Simulation summary

| crystal | system | functional | remark | areal density of contacts from the film's O to the electrode's Rh [per nm²] | shortest length of contacts from the film's O to the electrode's Rh [Å] | mean length of contacts from the film's O to the electrode's Rh [Å] | areal density of contacts from the film's Zr to the electrode's Rh [per nm²] | shortest length of contacts from the film's Zr to the electrode's Rh [Å] | mean length of contacts from the film's Zr to the electrode's Rh [Å] |
|---|---|---|---|---|---|---|---|---|---|
| shorted Hf0.5Zr0.5O2-based FeCAP (Pca21 phase, (111) orientation) with Rh(111) electrodes | 6 cation planes thick, ordered alloy, fcc Rh strained to fit the film, abrupt single-domain model, polarization counted from cubic fluorite, with 1/2 O removed for each outermost cation at its top interface, polarized away from the top interface, at the interface that the polarization points toward | r²SCAN+rVV10 | not checked against measurements | 6.6 | 2.01 | 2.06 | 17.7 | 2.85 | 3.34 |